Simulation summary

r2SCAN ΔSCF on r2SCAN+rVV10 geometries predicts that a surface Ir atom (bonded to 12 Ir; 3.4 Å below the surface's top heavy atom; one of 16 alike) of Ir(111) with one fcc-bound O atom per four top-layer Ir atoms (2×2 periodicity) has an Ir 4f7/2 binding energy (referenced to the Fermi level, calibrated to one measured line) of 60.88 eV, an Ir 4f7/2 relative binding energy (substrate line set to zero) of 0.07 eV, an Ir 4f7/2 XPS shift due to initial-state effects, measured from the substrate's own peak of 0.07 eV and a core-hole screening contribution to the Ir 4f7/2 BE shift relative to the substrate signal of 0.00 eV.